Compound & Symmetry & System & Method & Remark & Result \\
\hline
α-aluminum(III) oxide & R-3c, No. 167 & Mn dopant on an Al site, charge 0, spin 2, about C1 symmetry, nucleus: Mn with 6 O at 1.88 to 2.08 Å, part of the defect and with the most spin & r2SCAN on HSE06 geometries & transition-metal guests' couplings missed their lab check; the orbital term is left out, and may be large & ⁵⁵Mn Fermi contact parameter -122 MHz; ⁵⁵Mn anisotropic hyperfine coupling b (A∥ = a + 2b) -33.5 MHz \\
amorphous In-Ga oxide (In:Ga = 2:1) & - & In atom (bonded to 6 O; to 5 O without the defect; 3.98 Å from the defect) at interstitial H (charge -1; as H on metal; nearest metals In at 1.9 Å, In at 2.3 Å, Ga at 3.0 Å, Ga at 3.1 Å and In at 3.2 Å) & r2SCAN meta-GGA & such values missed their lab check, which had only other elements; a learned potential made the glass; usually not the lowest form at this charge; the sign means little, as η is near 1 & C_Q(¹¹⁵In) 120 MHz; EFG asymmetry parameter η 0.98 \\
hexagonal AuSn & P6$_{3}$/mmc, No. 194 & cleavage fracture on (10-10) planes, NiAs-type, cut at an interlayer spacing of 1.26 Å, symmetric Sn termination & r2SCAN meta-GGA & - & broken-bond density 16.4 per nm²; elastic stiffness C′_33 (x′_3 along the plane normal) 108 GPa \\
fluorinated ZnO(10-10) surface of wurtzite, 11.9 F per nm² & - & surface Zn atom (bonded to 2 O and F, and to Cl of the adsorbate; 1.2 Å below the adsorbate-free surface's top heavy atom) beside reacted SiH2Cl2 (split into ClFH2Si (with F from the slab, with no bond to the surface) and Cl (on Zn)), θ = 0.75 nm⁻² & r2SCAN ΔSCF on r2SCAN+rVV10 geometries & its lab check passed, but had no case like this; the surface is metastable, as it has a lower form; other products may be lower & binding energy offset of the zinc 2p3/2 photoemission peak from the substrate's own peak 0.35 eV; initial-state Zn 2p3/2 chemical shift referenced to the substrate signal -0.11 eV; final-state component of the Zn 2p3/2 CLS (referenced to the substrate line) 0.46 eV \\
monoclinic HfO2 & P21/c & Y on Hf's site next to interstitial Li, charge +1, spin 1/2, about C1 symmetry, nucleus: Hf with 7 O at 2.03 to 2.23 Å, 2.23 Å from the atom with the most spin & PBEsol on HSE06 geometries & a lower, rearranged state exists; the isotropic part lacks core polarization & isotropic component of the ¹⁷⁷Hf hyperfine tensor -9.86 MHz; ¹⁷⁷Hf dipolar HFC A$_{dip}$ (A∥ = A$_{iso}$ + 2A_dip) -0.33 MHz \\
gaseous Si(nPr)(OMe) & - & name: methoxo(propyl)silicon & binary-encounter-Bethe (BEB) theory on G0W0 levels//ωB97X-D3(BJ) & not checked against measurements & total EI cross section (70 eV) 17.5 Å²; total EI cross section (100 eV) 16.8 Å²; total EI cross section (200 eV) 13.2 Å²; total EI cross section (500 eV) 7.66 Å²; total EI cross section (1000 eV) 4.62 Å² \\
bare tetragonal SrTiO3(001), SrO-ended & - & ordered monolayer of the sulfonic acid C8H18O3S (R-SO3H → RSO3* + H*, R = octyl, H* on a surface anion), coverage 2.2 molecules nm⁻², 2 per surface cell & BEEF-vdW on rev-vdW-DF2 geometries & not checked against measurements & average reaction energy per adsorbate (uncoated surface and gas as reference, negative = favourable) -3.35 eV \\
otherwise bare Si(001)-2×1 & - & reaction Br* + H* → HBr(g) (recombinative desorption) at facing atoms of two dimer rows (Si-Br and Ge-H), simulation cell of area 2.36 nm² & HSE06-D3(BJ)//r2SCAN+rVV10 & a state with two lone dangling bonds may have a lower, spin-polarized form; its k-points omit Γ, so the gap may be too wide & theoretical thin-slab band gap with surface states for the product surface after any gaseous product has desorbed 0.95 eV; highest occupied orbital energy E$_{HOMO}$ of the reacted slab (vacuum level at zero, any gaseous product desorbed) -5.48 eV; slab LUMO energy relative to vacuum after the reaction step (any gaseous product removed) -4.53 eV \\
amorphous In-Ga-Zn oxide (In:Ga:Zn = 3:2:1) & - & O atom (bonded to 2 In, 1 Ga and 1 Zn; 2.75 Å from the defect) at an O vacancy holding one H (charge -1; as H on metal; the missing O was bonded to 2 In, 1 Ga and 1 Zn; nearest metals Ga at 1.6 Å, In at 2.1 Å, In at 2.2 Å, Zn at 2.9 Å and Zn at 3.0 Å) & r2SCAN meta-GGA & such values missed their lab check; a learned potential made the glass; it may ionize in a larger cell; metals trap two of the electrons, and in HSE06 such forms are almost never as stable as charge +1 & ¹⁷O quadrupolar coupling constant C_Q -3.82 MHz; EFG asymmetry parameter η 0.38 \\
(11-22)/[1-100] symmetric tilt GB in hcp Ru & - & normal tension at 0 K with lateral dimensions held fixed, 44-site periodic bicrystal 4.7 Å wide at its narrowest, boundaries 13 Å apart & r2SCAN meta-GGA & not checked against measurements; the boundary gave way in part first, so it may depend much on the loading steps & Δσ$_{ITS}$ relative to the perfect crystal pulled along the same direction in its primitive cell -22.2 % \\
adsorbed BH$_{2}$N(C(CH$_{3}$)(NCH(CH$_{3}$)$_{2}$))(CH(CH$_{3}$)$_{2}$) on cobalt (0001) & - & - & detailed balance with unit sticking on optB88-vdW//rev-vdW-DF2 & the same calculation in rev-vdW-DF2 missed its lab check on binding energies; a lower, chelated state may have been missed & log10(k$_{des}$/s⁻¹) at 300 °C 0.2 \\
Si-N bond cleavage in Si(NHSiH$_{3}$)$_{2}$(OH)-NHSiH$_{3}$ (silicon nitride cluster model) by HO$_{2}$⁻ in water, O-O bond of HO$_{2}$⁻ retained & - & associative attack at 1 molar etchant, with 3 more water molecules included explicitly & ωB97M-V/SMD//B3LYP-D4 & this method missed its lab check; the change with temperature is unreliable; ωB97M-V's Si-N barriers are far below those from measured etch rates & Gibbs free energy barrier at 80 °C (largest rise from the reactants or any preceding minimum) 57.9 kJ mol⁻¹; log10 of the Eyring rate constant per bond (s⁻¹) at 80 °C and 1 M etchant 4.3 \\
indium gallium oxide (amorphous, 1 In per 1 Ga) & - & O atom (bonded to 2 In and 1 Ga; 2.65 Å from the defect) at an O vacancy holding one H (charge +1; as H on metal; the missing O was bonded to 2 In and 2 Ga; nearest metals Ga at 1.6 Å, In at 2.2 Å, In at 2.3 Å, Ga at 2.6 Å and Ga at 3.6 Å) & r2SCAN meta-GGA & not checked against measurements; a learned potential made the glass; without the cell's charged background, about 0.2 eV higher per unit of positive charge; with the core hole its sign may differ & initial-state ΔBE(O 1s) vs. the O mean in the defect-free film -0.18 eV; initial-state contribution to the O 1s binding energy shift, referenced to the same atom with no defect present 0.12 eV \\
subsurface N_i below the stepped Ir(211) surface & - & N coverage 5.5 atoms/nm² (4 per cell), most weakly bound atom at its most stable site 2.15–4.3 Å below the surface, the rest staying adsorbed & rev-vdW-DF2 & - & maximum host-atom displacement induced by all N atoms in the cell 0.43 Å; energy cost of the host-lattice distortion caused by all N atoms in the cell together 3.02 eV \\
amorphous Ga-Zn oxide (Ga:Zn = 1:1) & - & Zn atom (with a share of the trapped electrons; neighbours O at 1.93, 2.13 and 2.21 Å; nearest metal Ga at 2.39 Å; 1.84 Å from the defect) at an O vacancy (charge 0; the missing O was bonded to 2 Ga and 1 Zn; nearest metals Ga at 1.4 Å, Zn at 1.8 Å, Ga at 2.0 Å, Zn at 3.1 Å and Zn at 3.2 Å) & r2SCAN meta-GGA & a learned potential made the glass & additional s electron count in the atom's sphere compared with its defect-free value 0.10 \\
gallium zinc oxide (amorphous, 1 Ga per 2 Zn) & - & Zn atom (bonded to 4 O; 2.95 Å from the defect) at interstitial H (charge -1; as a hydroxyl; nearest metals Zn at 2.4 Å, Zn at 2.4 Å, Zn at 2.4 Å, Zn at 2.7 Å and Ga at 2.9 Å) & HSE06 on r2SCAN geometries & such values missed their lab check; a learned potential made the glass; it may ionize in a larger cell; metals trap two of the electrons, and in HSE06 such forms are almost never as stable as charge +1; includes a lasting rearrangement of the glass; the sign means little, as η is near 1 & nuclear quadrupole coupling constant C_Q of ⁶⁷Zn -11.7 MHz \\